Calculated properties

With r2SCAN+rVV10, we obtain for SO₂ on Ru(0001) with one hcp-hollow O per four surface Ru atoms in a (2×2) arrangement (coverage 0.99 per nm², intact) a min. d(S–Ru), adsorbate S to surface Ru of 2.27 Å, a min. d(O–Ru), adsorbate O to surface Ru of 2.14 Å and a largest adsorption-induced change in S-O bond length of 0.098 Å.